At the r²SCAN level, Ru on Ga's site in wurtzite GaN (P63mc) (charge +1) shows an average Bader charge of 3 N atoms 1.9 Å from the defect center of -1.40 e, a Bader partial charge q on one nitrogen atom lying 2.0 Å from the defect center of -1.42 e, a Bader partial charge q on one nitrogen atom lying 3.1 Å from the defect center of -1.61 e and an average Bader charge of 10 Ga atoms 3.2 Å from the defect center of 1.61 e.
At the HSE06 level, a vacancy of O in HfO2 (Pca21) (in its lowest form at each charge) (remark: the supercell may bias an open shell's anisotropy; its two charges lie on unlike sites or axes; not checked against measurements) shows an ε(+2/+1) − E$_{VBM}$ at ΔV/V = -1.5% (hydrostatic) of 3.682 eV, an ε(+2/+1) − E$_{VBM}$ at ΔV/V = +1.5% (hydrostatic) of 3.758 eV, an ε(+2/+1) − E$_{VBM}$ at -2% biaxial (001) strain of 3.497 eV, a CTL (+2/+1) referenced to the valence band edge at -1% strain, uniaxial loading along [100] of 3.702 eV and a CTL (+2/+1) referenced to the valence band edge at +1% strain, uniaxial loading along [100] of 3.743 eV.
At the PBEsol on rescaled r2SCAN geometries level, H bound to the Zr vacancy in ZrN (Fm$\bar{3}$m, cubic) (remark: not checked against measurements) shows a base-10 logarithm of the number of vacancies per host atom needed to bind half of the hydrogen atoms at 100 °C of -12.7, a base-10 logarithm of the number of vacancies per host atom needed to bind half of the hydrogen atoms at 400 °C of -7.5 and a base-10 logarithm of the number of vacancies per host atom needed to bind half of the hydrogen atoms at 800 °C of -5.1.
At the B2GP-PLYP-D3(BJ)//ωB97X-D3(BJ) level, bond scission in a free AlCl3(CO) molecule to form AlCl3 and CO (remark: not checked against measurements) shows a BDE(0 K) of 0.51 eV.
At the PBEsol + Kubo-Greenwood level, randomly placed Si atoms on Ta sites in Ta2N (P-3m1) (12.1 per 100 lattice sites, or 18% of the Ta sites, atoms at rest, averaged over directions) (remark: not checked against measurements; the lattice partly rebuilt itself on relaxing; a cell changed shape, which a film might not allow) shows a residual electrical resistivity of 120 μΩ·cm and a residual resistivity per unit defect concentration of 9.9 μΩ cm per % of sites.
According to transition-state theory on rev-vdW-DF2 on r2SCAN+rVV10 geometries, one Se atom on ML h-BN (freestanding, no defects) (remark: not checked against measurements; bonds of the sheet break open; the atom probably desorbs more easily than it passes; rough, by a factor of ten or more; no tunnelling) has a log10 of the rate constant in s⁻¹ for crossing the barrier through the sheet from the landing site at 25 °C of -113.8 and a log10 of the rate constant in s⁻¹ for crossing the barrier through the sheet from the landing site at 400 °C of -44.0.
At the B2GP-PLYP-D3(BJ)//ωB97X-D3(BJ) level, gaseous InMeF (name: fluoro(methyl)indium) (remark: not checked against measurements) shows an ionization energy without geometry relaxation of 8.18 eV, an IP_ad of 7.18 eV, a vertical electron affinity EA_v of 1.56 eV, an AEA of 1.89 eV and a vertical detachment energy of the anion of 2.05 eV.
At the r2SCAN + Boltzmann transport with a constant mean free path level, Ag2Te2O7 (Imma) (r2SCAN structure, axes a < c < b) (remark: this method missed its lab check; its Fermi surface is small, so slight doping could change this greatly; it has a gap, or nearly one, in some functional, so may be no metal; so anisotropic that a polycrystal's value can lie far from the mean) shows an ordinary R$_{H}$ at 295 K (H ∥ a, low-field limit, negative if electron-like) of -78.9 ×10⁻¹⁰ m³/C, an ordinary Hall coefficient for B ∥ b and ω$_{cτ}$ ≪ 1 at 295 K (R$_{H}$ < 0 for electrons) of -57.3 ×10⁻¹⁰ m³/C, a weak-field ordinary Hall constant at 295 K for a c-axis field (positive if hole-like) of -146 ×10⁻¹⁰ m³/C and an orientationally averaged weak-field ordinary Hall coefficient at 295 K of -94.2 ×10⁻¹⁰ m³/C.
According to scalar-relativistic r2SCAN, an isolated pair of neutral Tc and Lu atoms (lowest electronic state found, classical scattering by the repulsive part of the potential, Lu striking Tc at rest, by laboratory energy) (remark: not checked against measurements) has a nuclear stopping power per unit atomic number density at 279 eV of 587 eV Å², a nuclear stopping power per unit atomic number density at 836 eV of 1200 eV Å², a nuclear stopping power per unit atomic number density at 2787 eV of 2380 eV Å² and a nuclear stopping power per unit atomic number density at 8361 eV of 4040 eV Å².
At the DD-RSH-CAM level, interstitial Ni in wurtzite AlN (remark: a lower state may be missing; less sure for a partly filled d or f shell; a charge may not be stable; this method missed its lab check) shows a charge-state transition level (−2/0) referenced to the VBM of 6.27 eV and a charge-state transition level (−2/0) under the CBM of 0.12 eV.
According to ωB97M-V//ωB97X-D3(BJ), electron-impact dissociative attachment of CrO$_{2}$Cl$_{2}$ gas forming CrOCl$_{2}$ and O⁻ (remark: not checked against measurements; unsure, as CCSD(T) disagrees; the double hybrid and the other functionals disagree) has a reaction threshold energy from thermochemistry at 0 K of 1.89 eV.
At the ωB97X-D3(BJ) level, gaseous Sb2⁺ (doublet, cation of: diantimony) shows a Sb–Sb interatomic distance of 2.502 Å.